Relaxed structures from a DFT study of Hf on Al's site next to Y on Al's site in Al2O3 (R-3c)

They can include metastable forms and reference structures, such as a clean host or a free molecule. Learned potentials proposed many of the starting structures, and made any amorphous part.

A periodic cell (Al74HfO114Y, net moment 1 μB), relaxed in DD-r2SCAN (32.2% exact exchange):
190
Lattice="4.7188 10.8976 -4.2966 7.0782 -9.5354 -4.2966 -11.797 -1.3622 -4.2966" pbc="T T T"
O -0.73 -1.477 -11.824
O 1.638 0.115 -11.812
O -0.897 1.361 -11.808
Al 0.002 -0.017 -10.989
Al -0.003 -2.74 -10.516
Al -2.354 1.366 -10.505
Al 2.359 1.362 -10.506
O -1.636 -5.333 -9.658
O -3.799 -4.087 -9.67
O 0.908 -4.099 -9.669
O -1.636 -2.84 -9.673
O 3.076 -2.845 -9.672
O -3.984 -1.259 -9.682
O 0.705 -1.274 -9.714
O 5.451 -1.253 -9.675
O -1.452 -0.009 -9.675
O 5.468 1.248 -9.714
O -3.975 1.253 -9.655
O -1.643 2.844 -9.672
O -3.802 4.088 -9.659
O 0.902 4.112 -9.714
O -1.645 5.349 -9.669
O 3.263 0.012 -9.625
O 0.738 1.254 -9.625
O 3.076 2.819 -9.625
Al -0.004 -5.453 -8.827
Al -4.72 -5.441 -8.828
Al -2.375 -1.381 -8.838
Al 2.332 -1.41 -8.847
Al 7.101 -1.366 -8.838
Al -4.698 2.724 -8.818
Al 4.773 2.724 -8.847
Al -0.028 2.771 -8.847
Al -2.362 6.815 -8.827
Al -2.36 -4.093 -8.36
Al 2.355 -4.127 -8.352
Al -4.709 0.003 -8.355
Al -0.066 -0.036 -8.384
Al 4.782 -0.039 -8.384
Al 9.442 0.003 -8.36
Al -2.393 4.109 -8.352
Al 2.361 4.161 -8.384
Al -4.717 -8.164 -8.343
Al -4.729 8.17 -8.343
O 1.494 -0.383 -7.562
O 4.302 1.485 -7.562
O 1.28 2.983 -7.562
O -0.919 -9.536 -7.516
O -3.08 -8.288 -7.516
O -5.446 -6.698 -7.515
O -0.733 -6.716 -7.511
O 1.437 -5.475 -7.519
O -3.274 -5.442 -7.528
O -5.444 -4.207 -7.518
O -0.728 -4.213 -7.52
O 3.992 -4.201 -7.515
O 1.637 -2.72 -7.498
O -3.088 -2.63 -7.526
O 6.361 -2.614 -7.526
O -5.576 -1.401 -7.529
O -0.952 -1.391 -7.531
O 3.806 -1.381 -7.536
O 8.539 -1.359 -7.526
O -3.086 -0.116 -7.526
O 6.398 -0.129 -7.531
O -5.422 1.484 -7.512
O -0.74 1.48 -7.536
O 8.73 1.476 -7.52
O -3.275 2.729 -7.515
O 6.255 2.778 -7.498
O -5.431 3.982 -7.508
O -0.816 4.028 -7.498
O 4.011 3.986 -7.536
O 8.74 3.982 -7.519
O -7.792 5.562 -7.518
O -3.101 5.578 -7.519
O 1.631 5.605 -7.531
O -5.634 6.806 -7.515
O -0.926 6.823 -7.52
O -3.091 8.078 -7.511
Y 2.359 1.362 -6.86
Al -7.071 -6.809 -6.676
Al -2.376 -6.806 -6.692
Al 2.357 -6.819 -6.676
Al -4.707 -2.744 -6.682
Al -0.016 -2.742 -6.688
Al 4.733 -2.734 -6.685
Al 9.448 -2.705 -6.682
Al -7.038 1.392 -6.654
Al -2.375 1.354 -6.685
Al 7.1 1.357 -6.688
Al -4.725 5.454 -6.676
Al -0.008 5.47 -6.688
Al 4.718 5.465 -6.685
Al -2.347 9.546 -6.692
Al 2.373 -9.531 -6.219
Al 0 -5.457 -6.208
Al -4.731 -5.439 -6.219
Al 4.706 -5.444 -6.2
Al 2.351 -1.479 -6.207
Al -7.047 -1.367 -6.189
Al -2.38 -1.376 -6.222
Al 7.099 -1.373 -6.221
Al -4.709 2.732 -6.2
Al -9.45 2.754 -6.189
Al -0.098 2.789 -6.207
Al 4.823 2.775 -6.207
Al -2.367 6.814 -6.208
Al 2.357 6.835 -6.221
Al 7.079 6.798 -6.2
O 3.095 -8.062 -5.373
O 0.925 -6.811 -5.376
O 5.628 -6.805 -5.36
O -1.642 -5.55 -5.379
O 3.081 -5.563 -5.362
O -8.719 -3.984 -5.36
O -4.002 -3.975 -5.376
O 0.712 -3.996 -5.358
O 5.445 -3.989 -5.368
O 3.285 -2.78 -5.363
O -6.161 -2.729 -5.362
O -1.458 -2.732 -5.385
O -8.716 -1.472 -5.384
O -4 -1.479 -5.374
O 0.699 -1.504 -5.366
O 5.48 -1.514 -5.375
O -1.693 0.097 -5.375
O -8.524 1.361 -5.384
O -3.818 1.364 -5.368
O 5.671 1.358 -5.366
O -6.348 2.614 -5.36
O -1.692 2.63 -5.363
O -4 4.199 -5.362
O 0.706 4.232 -5.366
O 5.483 4.236 -5.363
O -1.458 5.467 -5.359
O 3.289 5.503 -5.375
O 0.722 6.714 -5.385
O 5.449 6.71 -5.368
O 3.079 8.289 -5.374
O 0.918 9.538 -5.376
O 7.793 -5.548 -5.34
O 3.191 -0.108 -5.341
O -6.342 0.11 -5.34
O 0.67 1.376 -5.341
O 3.215 2.818 -5.341
Al 4.723 -8.174 -4.53
Al -2.369 -4.065 -4.541
Al 2.348 -4.105 -4.521
Al -0.104 -0.052 -4.528
Al 4.815 -0.064 -4.528
Al -9.438 0 -4.546
Al -4.712 -0.004 -4.531
Al -2.371 4.105 -4.521
Al 2.366 4.202 -4.528
Al 4.712 8.168 -4.531
Al 2.395 -6.794 -4.056
Al 4.714 -2.75 -4.052
Al -4.725 -2.722 -4.063
Al -0.002 -2.736 -4.058
Al -2.38 1.378 -4.052
Al -0.009 5.455 -4.058
Al 4.742 5.458 -4.052
Al -7.072 1.355 -4.047
Hf 2.359 1.362 -4.043
O 1.641 -5.34 -3.218
O -0.918 -4.082 -3.229
O 3.804 -4.099 -3.211
O 1.636 -2.859 -3.216
O -3.094 -2.823 -3.23
O -5.436 -1.256 -3.231
O -0.785 -1.283 -3.233
O 4.019 -1.276 -3.188
O 1.329 -0.168 -3.191
O -3.281 0.006 -3.221
O -0.756 1.243 -3.188
O 4.198 1.235 -3.191
O -5.438 1.254 -3.219
O -3.093 2.841 -3.211
O 1.549 3.018 -3.191
O -0.935 4.098 -3.216
O 3.813 4.119 -3.188
O 1.64 5.407 -3.233
Al -2.383 -1.363 -2.385
Al 2.364 -1.413 -2.358
Al -0.047 2.744 -2.358
Al -0.021 -0.025 -1.892
O -1.643 -0.112 -1.065
O 0.723 1.473 -1.087
O 0.907 -1.375 -1.043

A periodic cell (Al74HfO114Y, charge -1), relaxed in DD-r2SCAN (32.2% exact exchange):
190
Lattice="4.7188 10.8976 -4.2966 7.0782 -9.5354 -4.2966 -11.797 -1.3622 -4.2966" pbc="T T T"
O -0.732 -1.464 -11.806
O 1.652 0.116 -11.778
O -0.897 1.368 -11.816
Al 0.011 0.008 -10.974
Al -0.002 -2.703 -10.507
Al -2.355 1.358 -10.503
Al 2.373 1.328 -10.421
O -1.659 -5.28 -9.694
O -3.819 -4.069 -9.662
O 0.917 -4.052 -9.669
O -1.64 -2.81 -9.68
O 3.09 -2.841 -9.671
O -3.975 -1.242 -9.682
O 0.722 -1.249 -9.655
O -1.438 0.007 -9.666
O -3.983 1.253 -9.676
O -1.632 2.817 -9.663
O -3.799 4.075 -9.678
O 0.891 4.093 -9.668
O -1.638 5.291 -9.659
O 5.449 -1.295 -9.65
O 0.723 1.255 -9.649
O 3.025 2.876 -9.577
O 3.27 -0.069 -9.55
O 5.561 1.194 -9.516
Al -0.021 -5.401 -8.855
Al -4.717 2.728 -8.852
Al -4.73 -5.439 -8.825
Al -2.356 -1.351 -8.836
Al 2.35 -1.396 -8.794
Al 7.086 -1.368 -8.81
Al 0.001 2.728 -8.823
Al 4.713 2.696 -8.835
Al -2.371 6.733 -8.805
Al -4.693 -8.165 -8.36
Al -2.365 -4.081 -8.36
Al 2.359 -4.102 -8.356
Al -4.717 0 -8.362
Al 9.436 0.01 -8.354
Al -2.354 4.061 -8.358
Al -4.797 8.162 -8.368
Al 0.003 0.003 -8.349
Al 4.715 -0.014 -8.288
Al 2.365 4.089 -8.33
O -5.571 -1.397 -7.584
O -5.426 1.528 -7.588
O -5.421 4.013 -7.561
O -3.084 8.092 -7.574
O -3.023 -8.281 -7.546
O -5.437 -6.711 -7.518
O -0.833 -6.565 -7.504
O 1.436 -5.462 -7.525
O -3.294 -5.437 -7.524
O -5.452 -4.214 -7.526
O -0.722 -4.151 -7.539
O 3.991 -4.204 -7.517
O -3.067 -2.61 -7.527
O 1.641 -2.626 -7.52
O 6.351 -2.621 -7.509
O -0.912 -1.353 -7.52
O 3.808 -1.385 -7.476
O 8.52 -1.35 -7.522
O -3.078 -0.1 -7.516
O 1.625 -0.12 -7.495
O 6.359 -0.137 -7.48
O -0.722 1.474 -7.518
O 3.994 1.473 -7.502
O 8.72 1.475 -7.519
O -3.26 2.729 -7.517
O 1.432 2.728 -7.507
O 6.17 2.731 -7.5
O -0.726 3.971 -7.516
O 4.005 3.979 -7.513
O 8.724 3.975 -7.512
O -3.082 5.547 -7.512
O -7.808 5.572 -7.533
O 1.632 5.554 -7.508
O -5.648 6.809 -7.516
O -0.913 6.777 -7.471
O -0.782 -9.475 -6.915
Al -7.084 1.489 -6.794
Al -7.071 -6.822 -6.684
Al 2.379 -6.804 -6.667
Al -4.697 -2.748 -6.708
Al 0.005 -2.716 -6.69
Al 4.718 -2.738 -6.665
Al 9.433 -2.684 -6.685
Al -2.346 1.371 -6.679
Al 2.356 1.36 -6.679
Al 7.08 1.362 -6.676
Al 0.003 5.431 -6.669
Al 4.715 5.447 -6.699
Al -4.729 5.454 -6.682
Al -2.406 -6.791 -6.645
Al -2.329 9.464 -6.569
Al -9.499 2.823 -6.278
Al 2.39 -9.529 -6.161
Al 4.722 -5.45 -6.203
Al -4.727 -5.44 -6.203
Al -0.021 -5.447 -6.217
Al -2.353 -1.362 -6.217
Al 2.373 -1.362 -6.185
Al 7.06 -1.352 -6.184
Al -4.713 2.736 -6.221
Al 0.009 2.726 -6.208
Al 4.721 2.725 -6.208
Al -2.351 6.776 -6.194
Al 2.34 6.807 -6.215
Al 7.08 6.793 -6.213
Y -7.13 -1.309 -5.843
O -8.606 1.509 -5.569
O -6.017 0.403 -5.497
O -6.375 2.77 -5.482
O 0.903 -6.838 -5.393
O 5.63 -6.802 -5.367
O 3.077 -5.568 -5.373
O 7.78 -5.533 -5.387
O -8.72 -4.006 -5.373
O -3.919 -4.013 -5.384
O 0.714 -3.989 -5.384
O 5.431 -3.982 -5.367
O 3.256 -2.758 -5.382
O -1.44 -2.72 -5.376
O -9.14 -1.589 -5.442
O -3.985 -1.487 -5.372
O 0.726 -1.485 -5.376
O 5.427 -1.483 -5.361
O -1.622 0.11 -5.382
O 3.08 0.121 -5.371
O -3.722 1.414 -5.36
O 0.907 1.363 -5.382
O 5.638 1.361 -5.374
O -1.603 2.63 -5.361
O 3.065 2.634 -5.407
O -3.992 4.202 -5.372
O 0.719 4.211 -5.382
O 5.444 4.208 -5.391
O -1.45 5.432 -5.355
O 3.266 5.469 -5.404
O 0.714 6.7 -5.364
O 5.435 6.693 -5.387
O 3.046 8.269 -5.369
O 0.916 9.521 -5.377
O 3.113 -8.056 -5.337
O -1.635 -5.549 -5.348
O -6.015 -2.988 -5.33
Al -9.454 -0.015 -4.652
Al 2.361 4.105 -4.578
Al 4.74 -8.165 -4.524
Al -2.336 -4.093 -4.536
Al 2.346 -4.106 -4.543
Al -4.573 0.031 -4.517
Al 0.002 -0.005 -4.546
Al 4.715 0.001 -4.477
Al -2.36 4.082 -4.525
Al 4.669 8.143 -4.54
Al 2.364 -6.83 -4.051
Al -4.701 -2.784 -4.054
Al -0.016 -2.731 -4.077
Al 4.694 -2.726 -4.059
Al -2.321 1.383 -4.056
Al 2.345 1.387 -4.078
Al -0.014 5.455 -4.058
Al 4.734 5.478 -4.095
Hf -7.188 1.213 -4.041
O -5.478 -1.261 -3.276
O 3.907 -1.294 -3.291
O 1.403 -0.003 -3.27
O 3.985 1.354 -3.298
O 1.593 2.872 -3.282
O 3.783 4.161 -3.317
O 1.635 -5.354 -3.235
O -0.917 -4.083 -3.232
O 3.8 -4.104 -3.224
O 1.609 -2.877 -3.246
O -3.083 -2.846 -3.22
O -0.737 -1.261 -3.244
O -3.212 -0.023 -3.227
O -5.282 1.214 -3.156
O -0.723 1.255 -3.221
O -3.064 2.842 -3.213
O -0.917 4.095 -3.218
O 1.619 5.384 -3.24
Al 2.281 -1.41 -2.453
Al -2.346 -1.382 -2.383
Al -0.006 2.731 -2.394
Al -0.012 -0.015 -1.917
O 0.773 -1.458 -1.112
O -1.643 -0.112 -1.071
O 0.685 1.493 -1.093

A periodic cell (Al74HfO114Y, charge +1), relaxed in r2SCAN:
190
Lattice="4.7594 10.9914 -4.332 7.1392 -9.6175 -4.332 -11.8986 -1.3739 -4.332" pbc="T T T"
O -0.736 -1.494 -11.926
O 1.652 0.116 -11.897
O -0.897 1.372 -11.895
Al -0.003 -0.029 -11.083
Al -0.008 -2.77 -10.601
Al -2.375 1.381 -10.587
Al 2.379 1.374 -10.59
O -3.835 -4.127 -9.756
O -1.655 -2.869 -9.755
O 3.103 -2.872 -9.75
O -4.025 -1.269 -9.76
O 0.705 -1.286 -9.794
O 5.497 -1.263 -9.754
O -1.464 -0.008 -9.754
O 5.519 1.254 -9.794
O -1.659 2.87 -9.75
O 0.913 4.153 -9.794
O -1.648 -5.383 -9.741
O 0.916 -4.136 -9.75
O 3.272 0.028 -9.656
O -4.012 1.262 -9.734
O 0.767 1.273 -9.656
O 3.098 2.82 -9.656
O -3.839 4.121 -9.738
O -1.661 5.395 -9.75
Al -4.764 -5.488 -8.906
Al -0.004 -5.497 -8.898
Al -2.403 -1.398 -8.916
Al 2.34 -1.442 -8.917
Al 7.171 -1.381 -8.916
Al -4.746 2.744 -8.894
Al 4.837 2.747 -8.917
Al -0.039 2.816 -8.917
Al -2.38 6.873 -8.898
Al 4.844 -0.054 -8.451
Al -0.09 -0.046 -8.451
Al 2.384 4.222 -8.451
Al -4.759 -8.235 -8.401
Al 2.378 -4.169 -8.417
Al -2.383 -4.127 -8.429
Al -4.749 0.006 -8.42
Al 9.524 0 -8.429
Al -2.421 4.146 -8.417
Al -4.769 8.24 -8.401
O -0.928 -9.619 -7.565
O -3.106 -8.36 -7.565
O -5.493 -6.752 -7.58
O -0.744 -6.78 -7.563
O -3.306 -5.486 -7.594
O 1.448 -5.526 -7.58
O -0.737 -4.253 -7.581
O -5.496 -4.235 -7.583
O 4.028 -4.238 -7.576
O -3.123 -2.651 -7.593
O 1.653 -2.75 -7.559
O 6.413 -2.637 -7.588
O -5.651 -1.397 -7.589
O -0.968 -1.411 -7.593
O 3.83 -1.381 -7.587
O 8.615 -1.379 -7.593
O 1.473 -0.416 -7.607
O -3.111 -0.115 -7.588
O 6.464 -0.133 -7.593
O -5.475 1.493 -7.57
O -0.732 1.495 -7.587
O 4.382 1.484 -7.607
O 8.81 1.488 -7.581
O -3.305 2.751 -7.576
O 6.313 2.806 -7.559
O 1.282 3.053 -7.607
O -5.483 4.01 -7.57
O 4.039 4.007 -7.587
O 8.82 4.017 -7.58
O -0.829 4.064 -7.559
O -7.864 5.601 -7.583
O -3.131 5.63 -7.58
O 1.641 5.665 -7.593
O -5.685 6.862 -7.58
O -0.936 6.886 -7.581
O -3.121 8.155 -7.563
Y 2.379 1.374 -7.191
Al -2.404 -6.853 -6.751
Al -2.354 9.63 -6.751
Al -7.133 -6.864 -6.733
Al 2.381 -6.879 -6.733
Al -4.754 -2.76 -6.743
Al -0.015 -2.771 -6.746
Al 4.767 -2.756 -6.744
Al 9.526 -2.737 -6.743
Al -7.095 1.416 -6.698
Al -2.391 1.37 -6.744
Al 7.166 1.373 -6.746
Al -4.769 5.499 -6.733
Al -0.013 5.52 -6.746
Al 4.761 5.507 -6.744
Al 2.402 -9.613 -6.269
Al -4.775 -5.479 -6.269
Al 0.003 -5.505 -6.255
Al 2.363 -1.468 -6.254
Al -2.401 -1.387 -6.275
Al 7.16 -1.385 -6.275
Al -0.073 2.809 -6.254
Al 4.848 2.78 -6.254
Al -2.39 6.87 -6.255
Al 2.378 6.894 -6.275
Al 4.745 -5.488 -6.249
Al -7.107 -1.381 -6.233
Al -9.53 2.78 -6.233
Al -4.746 2.756 -6.249
Al 7.139 6.854 -6.249
O 3.123 -8.129 -5.418
O 0.934 -6.868 -5.418
O 5.677 -6.868 -5.404
O -1.655 -5.599 -5.422
O 3.108 -5.606 -5.406
O 7.861 -5.603 -5.389
O -8.79 -4.014 -5.404
O -4.038 -4.003 -5.423
O 0.719 -4.027 -5.402
O 5.487 -4.017 -5.412
O -6.219 -2.752 -5.409
O 3.308 -2.776 -5.401
O -1.467 -2.75 -5.428
O -8.789 -1.478 -5.425
O -4.037 -1.486 -5.424
O 0.713 -1.512 -5.397
O 5.514 -1.515 -5.429
O 3.178 0.006 -5.43
O -6.404 0.115 -5.389
O -1.691 0.103 -5.429
O -8.605 1.371 -5.425
O -3.843 1.378 -5.412
O 0.796 1.366 -5.43
O 5.711 1.374 -5.397
O -6.408 2.638 -5.404
O -1.679 2.644 -5.401
O 3.164 2.749 -5.43
O -4.03 4.232 -5.406
O 0.713 4.259 -5.397
O 5.509 4.253 -5.401
O -1.468 5.512 -5.402
O 3.314 5.533 -5.429
O 0.731 6.766 -5.428
O 5.494 6.76 -5.412
O 3.111 8.36 -5.424
O 0.931 9.619 -5.423
Al 4.761 -8.246 -4.566
Al -2.39 -4.091 -4.584
Al 2.369 -4.133 -4.562
Al 4.848 -0.058 -4.589
Al -9.519 0 -4.566
Al -4.751 0 -4.574
Al -0.095 -0.048 -4.589
Al -2.385 4.136 -4.562
Al 2.385 4.227 -4.589
Al 4.754 8.236 -4.574
Al 2.421 -6.847 -4.085
Al -0.001 -2.761 -4.088
Al 4.753 -2.769 -4.085
Al -4.763 -2.744 -4.097
Al -7.132 1.368 -4.069
Al -2.395 1.39 -4.085
Hf 2.379 1.374 -4.065
Al -0.012 5.502 -4.088
Al 4.78 5.5 -4.085
O -0.924 -4.119 -3.256
O -3.114 -2.841 -3.261
O -5.478 -1.264 -3.262
O -0.765 -1.278 -3.257
O -3.3 0.007 -3.251
O 1.655 5.423 -3.257
O 1.655 -5.384 -3.244
O 3.834 -4.127 -3.238
O 1.65 -2.876 -3.238
O 4.038 -1.263 -3.239
O 1.388 -0.126 -3.206
O -5.481 1.263 -3.248
O -0.734 1.255 -3.239
O 4.174 1.265 -3.206
O -3.113 2.864 -3.238
O 1.576 2.982 -3.206
O -0.936 4.13 -3.238
O 3.833 4.129 -3.239
Al -2.394 -1.373 -2.411
Al 2.394 -1.434 -2.366
Al -0.06 2.765 -2.366
Al -0.023 -0.025 -1.901
O 0.921 -1.382 -1.058
O -1.654 -0.109 -1.077
O 0.735 1.48 -1.093

A periodic cell (Al74HfO114Y, net moment 1 μB), relaxed in r2SCAN:
190
Lattice="4.7594 10.9914 -4.332 7.1392 -9.6175 -4.332 -11.8986 -1.3739 -4.332" pbc="T T T"
O -0.736 -1.489 -11.922
O 1.652 0.115 -11.91
O -0.906 1.373 -11.905
Al 0.002 -0.017 -11.082
Al -0.004 -2.763 -10.6
Al -2.374 1.378 -10.589
Al 2.379 1.374 -10.587
O -3.832 -4.123 -9.75
O -1.651 -2.865 -9.753
O 3.102 -2.87 -9.752
O -4.019 -1.27 -9.761
O 0.711 -1.285 -9.794
O 5.498 -1.263 -9.754
O -1.464 -0.009 -9.754
O 5.515 1.259 -9.794
O -1.657 2.869 -9.752
O 0.91 4.147 -9.795
O -1.65 -5.379 -9.738
O 0.916 -4.134 -9.749
O 3.292 0.01 -9.707
O -4.01 1.263 -9.734
O 0.742 1.265 -9.707
O 3.103 2.846 -9.707
O -3.834 4.123 -9.738
O -1.659 5.395 -9.749
Al -4.76 -5.489 -8.903
Al -0.004 -5.5 -8.901
Al -2.395 -1.392 -8.913
Al 2.352 -1.42 -8.922
Al 7.162 -1.378 -8.913
Al -4.739 2.748 -8.892
Al 4.812 2.747 -8.922
Al -0.027 2.794 -8.922
Al -2.382 6.874 -8.901
Al -0.065 -0.035 -8.45
Al 4.821 -0.039 -8.45
Al 2.381 4.195 -8.45
Al -4.758 -8.235 -8.41
Al 2.376 -4.162 -8.418
Al -2.38 -4.128 -8.427
Al -4.75 0.004 -8.422
Al 9.524 0.003 -8.427
Al -2.413 4.144 -8.418
Al -4.769 8.241 -8.41
O -0.927 -9.618 -7.578
O -3.107 -8.359 -7.578
O -5.493 -6.756 -7.578
O -0.739 -6.772 -7.573
O -3.302 -5.489 -7.59
O 1.449 -5.522 -7.58
O -5.49 -4.243 -7.58
O -0.734 -4.249 -7.581
O 4.027 -4.238 -7.577
O -3.115 -2.652 -7.588
O 1.651 -2.743 -7.559
O 6.416 -2.638 -7.587
O -5.628 -1.411 -7.591
O -0.96 -1.402 -7.593
O 3.838 -1.393 -7.597
O 8.613 -1.372 -7.588
O 1.508 -0.386 -7.625
O -3.113 -0.117 -7.587
O 6.452 -0.131 -7.593
O -5.471 1.496 -7.574
O -0.746 1.493 -7.597
O 4.338 1.499 -7.625
O 8.805 1.488 -7.581
O -3.305 2.752 -7.577
O 6.309 2.802 -7.559
O 1.291 3.008 -7.625
O -5.478 4.016 -7.569
O 4.045 4.021 -7.597
O 8.816 4.016 -7.58
O -0.822 4.063 -7.559
O -7.86 5.61 -7.58
O -3.128 5.626 -7.58
O 1.645 5.653 -7.593
O -5.683 6.864 -7.578
O -0.933 6.881 -7.581
O -3.117 8.147 -7.573
Y 2.379 1.374 -6.912
Al -7.131 -6.868 -6.733
Al -2.396 -6.864 -6.75
Al 2.376 -6.878 -6.733
Al -4.749 -2.767 -6.739
Al -0.016 -2.765 -6.746
Al 4.773 -2.757 -6.742
Al 9.529 -2.729 -6.739
Al -7.101 1.404 -6.712
Al -2.395 1.365 -6.742
Al 7.161 1.369 -6.746
Al -4.766 5.502 -6.733
Al -0.008 5.517 -6.746
Al 4.759 5.513 -6.742
Al -2.367 9.628 -6.75
Al 2.393 -9.613 -6.268
Al -4.771 -5.486 -6.268
Al 0 -5.504 -6.257
Al 2.371 -1.49 -6.257
Al -2.4 -1.388 -6.271
Al 7.16 -1.385 -6.271
Al -0.097 2.812 -6.257
Al 4.863 2.798 -6.257
Al -2.387 6.873 -6.257
Al 2.377 6.893 -6.271
Al 4.747 -5.492 -6.249
Al -7.11 -1.38 -6.238
Al -9.53 2.776 -6.238
Al -4.75 2.756 -6.249
Al 7.141 6.857 -6.249
O 3.121 -8.132 -5.417
O 0.933 -6.87 -5.42
O 5.677 -6.864 -5.404
O -1.656 -5.598 -5.422
O 3.108 -5.612 -5.406
O 7.861 -5.597 -5.386
O -8.794 -4.017 -5.404
O -4.036 -4.008 -5.421
O 0.718 -4.03 -5.402
O 5.492 -4.023 -5.412
O -6.214 -2.752 -5.406
O -1.47 -2.755 -5.429
O 3.314 -2.804 -5.407
O -8.791 -1.485 -5.427
O -4.035 -1.491 -5.418
O 0.706 -1.515 -5.409
O 5.527 -1.527 -5.42
O 3.217 -0.11 -5.379
O -6.398 0.111 -5.386
O -1.707 0.098 -5.42
O -8.598 1.373 -5.427
O -3.851 1.376 -5.412
O 0.676 1.39 -5.379
O 5.718 1.369 -5.409
O -6.403 2.636 -5.404
O -1.706 2.653 -5.407
O 3.245 2.841 -5.379
O -4.035 4.235 -5.406
O 0.714 4.267 -5.409
O 5.529 4.272 -5.407
O -1.47 5.513 -5.402
O 3.317 5.55 -5.42
O 0.728 6.772 -5.429
O 5.496 6.768 -5.412
O 3.106 8.361 -5.419
O 0.926 9.62 -5.421
Al 4.764 -8.245 -4.569
Al -2.389 -4.1 -4.581
Al 2.369 -4.14 -4.56
Al -0.104 -0.05 -4.567
Al 4.854 -0.065 -4.567
Al -9.519 0 -4.584
Al -4.754 -0.004 -4.571
Al -2.391 4.14 -4.56
Al 2.388 4.236 -4.567
Al 4.753 8.24 -4.571
Al 2.415 -6.853 -4.086
Al -0.002 -2.759 -4.09
Al 4.755 -2.774 -4.083
Al -4.766 -2.745 -4.095
Al -7.133 1.367 -4.078
Al -2.401 1.39 -4.083
Hf 2.379 1.374 -4.086
Al -0.009 5.502 -4.09
Al 4.783 5.505 -4.083
O -0.925 -4.116 -3.255
O -3.12 -2.847 -3.256
O -5.483 -1.267 -3.258
O -0.788 -1.292 -3.259
O 1.654 5.449 -3.259
O 1.655 -5.385 -3.245
O 3.837 -4.135 -3.237
O 1.651 -2.881 -3.243
O 4.055 -1.288 -3.213
O 1.347 -0.159 -3.218
O -3.309 0.006 -3.248
O 4.222 1.246 -3.218
O -5.484 1.264 -3.246
O -0.764 1.253 -3.213
O -3.12 2.865 -3.237
O 1.568 3.033 -3.218
O -0.941 4.132 -3.242
O 3.846 4.156 -3.213
Al -2.402 -1.375 -2.407
Al 2.386 -1.422 -2.38
Al -0.046 2.766 -2.38
Al -0.02 -0.024 -1.906
O 0.915 -1.385 -1.054
O -1.657 -0.113 -1.074
O 0.729 1.485 -1.095
